Computed values

Within r²SCAN, an O atom (bonded to 2 Ga and 1 Zn; 3.68 Å from the defect) at interstitial H (charge -1; as a hydroxyl; nearest metals Zn at 2.5 Å, In at 2.7 Å, In at 2.7 Å, Zn at 3.1 Å and In at 3.3 Å) in low-density amorphous InGaZnO₄ (5.24 g/cm³) (remark: not checked against measurements; a learned potential made the glass; it may ionize in a larger cell; metals trap two of the electrons, and in HSE06 such forms are almost never as stable as charge +1; includes a lasting rearrangement of the glass; without the cell's charged background, about 0.2 eV higher per unit of positive charge; with the core hole its sign may differ) is found to have an initial-state O 1s core-level binding energy shift relative to the O average in the defect-free film of 0.30 eV and an initial-state O 1s core-level shift (CLS) from the same atom's binding energy in the pristine structure of 0.10 eV.